DFT results

MgO in Fm-3m, H on O's site, charge +1, no free-carrier scattering, 1e20 defects/cm³ by r²SCAN + T-matrix and Boltzmann transport (remark: this method missed its lab check on dopants that give free carriers) -> average phonon-defect relaxation rate 1/τ at 2 THz, mass mismatch only 0.029 ns⁻¹, average phonon-defect relaxation rate 1/τ at 3 THz, mass mismatch only 0.13 ns⁻¹, average phonon-defect relaxation rate 1/τ at 4 THz, mass mismatch only 0.37 ns⁻¹, average phonon-defect relaxation rate 1/τ at 6 THz, mass mismatch only 1.2 ns⁻¹, average phonon-defect relaxation rate 1/τ at 8 THz, mass mismatch only 1.5 ns⁻¹, average phonon-defect relaxation rate 1/τ at 12 THz, mass mismatch only 15 ns⁻¹
single gas-phase pair of neutral Sb and Os atoms, collision: head-on, energy: CM frame, electronic state: lowest found by scalar-relativistic LDA (remark: not checked against measurements) -> r_min at 300 eV 0.999 Å, r_min at 1000 eV 0.751 Å, r_min at 3000 eV 0.554 Å
SiCl4 adsorbed on bare TiC(100), coverage 0.82 per nm², intact by vdW-DF2 (remark: the same calculation in r2SCAN+rVV10 missed its lab check) -> E_ads (negative for stable adsorption) -0.91 eV
pristine Al(111), Si atom (in C3H9Si; bonded to 3 C, and to Al of the surface) of the adsorbed product of the step SiMe3(NMe2) → SiMe3* + NMe2*, adsorbed at an areal density of 0.91/nm² by r²SCAN ΔSCF on r²SCAN+rVV10 geometries (remark: not checked against measurements; the product may have lower forms) -> core-level Si 2p3/2 binding-energy shift (relative to Si bonded to N and 3 C in gaseous SiMe3(NMe2), after adding the adsorbate-free surface's work function) -2.50 eV, initial-state part of the Si 2p3/2 shift (relative to Si bonded to N and 3 C in gaseous SiMe3(NMe2), after adding the adsorbate-free surface's work function) 0.27 eV, final-state (screening) part of the Si 2p3/2 shift (relative to Si bonded to N and 3 C in gaseous SiMe3(NMe2), after adding the adsorbate-free surface's work function) -2.77 eV
a-InGaZnO (In:Ga:Zn = 3:1:2), O atom (bonded to 2 In, 1 Ga and 1 Zn; 2.68 Å from the defect) at interstitial H (charge -1; as H on metal; nearest metals Zn at 1.8 Å, In at 1.9 Å, Zn at 2.5 Å, In at 2.7 Å and Ga at 3.3 Å) by r2SCAN meta-GGA (remark: such values missed their lab check; a learned potential made the glass; usually not the lowest form at this charge; includes a lasting rearrangement of the glass) -> ¹⁷O C_Q -2.81 MHz, asymmetry parameter η of the electric field gradient tensor 0.77
OH-terminated amorphous HfO₂ (6.7 OH nm⁻²), reaction O-H* + Hf(NMe2)4 → O-Hf(NMe2)3* + HNMe2 (Hf(NMe2)4 = tetrakis(dimethylamido)hafnium) at a full inhibitor layer of hexanethiol (bound by HexSH + OH* → C6H13S* + H2O; 4.2 per nm²), 1.19 nm² supercell, gas pressure 10 Pa by transition-state theory on ωB97M-V//r²SCAN+rVV10 (remark: not checked against measurements; a higher saddle may lie on the way; from a constrained structure, not a true saddle; one patch of a glass that a learned potential made; the top may be a constrained point on the way into the layer; with estimated vibrations) -> log10(r_net / s⁻¹) per site at 150 °C, competing reactions neglected -28.0, log10(r_net / s⁻¹) per site at 250 °C, competing reactions neglected -24.2, log10(r_net / s⁻¹) per site at 350 °C, competing reactions neglected -21.6
gaseous PbF4, name: lead tetrafluoride by B2GP-PLYP-D3(BJ)//ωB97X-D3(BJ) (remark: not checked against measurements) -> adiabatic IE 13.74 eV, E(neutral) − E(anion) with both at the neutral equilibrium geometry 3.31 eV, electron affinity (adiabatic) 4.12 eV, vertical electron detachment energy of the anion 4.82 eV
gas-phase reaction Zr(MeCp)(OtBu)3 → Zr(MeCp)(OtBu)2 + OtBu by ωB97M(2)//PBE0-D3(BJ) (remark: not checked against measurements) -> enthalpy of bond dissociation at 298 K 459.7 kJ mol⁻¹
bare Pt(111) surface, aniline adsorbed, slab cell with a surface area of 1.07 nm² by transition-state theory on optB88-vdW//r²SCAN+rVV10 (remark: not checked against measurements; its electronic state is in doubt) -> Arrhenius activation energy of molecular desorption at 250 °C 1.95 eV, log10(k_des/s⁻¹) for molecular desorption at 150 °C -3.5, log10(k_des/s⁻¹) for molecular desorption at 250 °C 0.9, log10(k_des/s⁻¹) for molecular desorption at 350 °C 3.9, log10(k_des/s⁻¹) for molecular desorption at 450 °C 6.1
diamond (C), interstitial nitrogen (Nᵢ) by G0W0@r²SCAN + r²SCAN relaxation energies (remark: a lower state may be missing; the host's gap may be too narrow; not converged with the cell's size; not checked against measurements) -> trap level E_t − E_v (+1/0) 0.99 eV, trap level E_t − E_v (0/-1) 4.35 eV
fluorine-on-oxygen substitutional defect in amorphous indium-gallium-zinc oxide (In:Ga:Zn molar ratio of 1:1:2), charge +1, as a fluoride ion, with F bonded to In at 2.12 Å, Zn at 2.32 Å, Zn at 2.40 Å, In at 2.44 Å by r2SCAN meta-GGA (remark: a learned potential made the glass) -> highest harmonic wavenumber of the defect with the host atoms frozen 364 cm^-1, net Bader charge of that fluorine atom -0.80 e
Ru atom inserted into amorphous HfO₂, q = 0, average of the lowest-energy sites of the cells by HSE06 on r²SCAN geometries (remark: not checked against measurements; a learned potential made the glass) -> dissolution energy with respect to a free Ru atom -2.51 eV
an isolated pair of neutral V atoms, lowest electronic state found, relative to the separate atoms by scalar-relativistic LDA (remark: not checked against measurements) -> interaction energy at a separation of 0.5 Å 991.4 eV, interaction energy at a separation of 0.6 Å 519.7 eV, interaction energy at a separation of 0.7 Å 274.7 eV, interaction energy at a separation of 0.8 Å 150.4 eV, interaction energy at a separation of 0.9 Å 83.79 eV, interaction energy at a separation of 1 Å 46.23 eV
wurtzite GaN in P63mc, vacancy of N, net spin 1 μB at charge +2 and 0 μB at charge +1 by HISS (remark: one charge is never the lowest (negative U); this method missed its lab check) -> trap level E_t − E_v (+2/+1) 0.87 eV, trap depth E_c − E_t (+2/+1) 3.19 eV
extra O atom at an interstitial site near the amorphous HfO₂/amorphous InGaZnO₄ interface, 1.8 Å into the amorphous HfO2 from interface 1, bonded to 3 Hf at charge +2, bonded to 1 Ga + 2 Hf + 1 In at charge -2 by HSE06 hybrid DFT (remark: one site in one model; one charge is only metastable; the defect moves or rebonds away from this site; this method missed its lab check) -> 0/-1 CTL referenced to the VBM of amorphous InGaZnO₄ 2.95 eV, E_C − E_t (0/-1, a-InGaZnO₄) -0.33 eV, 0/-1 CTL referenced to the VBM of amorphous HfO₂ 2.64 eV, E_C − E_t (0/-1, a-HfO₂) 2.91 eV
MoC in P-6m2, neutral vacant carbon site (Va_C), element-rich limits at μ_i = μ_i(pure element) or where a vacancy formation energy reaches zero, other compounds neglected by RPBE on r²SCAN geometries (remark: not checked against measurements) -> formation energy in the Mo-rich limit 1.50 eV, formation energy in the C-rich limit 1.87 eV